Cu2F5 [P-1]; r2SCAN; mean electron mass: 3.20 electron masses
SnTl₂SeS [P2₁/m]; r2SCAN+rVV10; mean electron mass: 0.34 electron masses
C14H15ClO2S [P-1]; r2SCAN+rVV10; mean electron mass: 4.50 electron masses
monoclinic MgO<sub>8</sub>V<sub>4</sub> [Pm]; r2SCAN+U; mean electron mass: 4.60 electron masses